DFT results

At the PBEsol ΔSCF on r2SCAN+rVV10 geometries level, a C atom (in C5H13OSi; bonded to 3 H and Si; one of 2 alike) of the adsorbed product of the step O-SiMe2(NMe2)* + iPrOH → O-SiMe2(OiPr)* + HNMe2 (earlier: SiMe2(NMe2)2 binds at O-H and loses NMe2 as HNMe2) on α-cristobalite SiO₂(101) surface with 4.9 single silanol groups per nm² (at a coverage of 0.61/nm²) (remark: its lab check passed, but had no case like this; the product may have lower forms) shows an E_B(C 1s) (adsorbate-free surface E_vac = 0, calibrated to one experimental line) of 290.15 eV.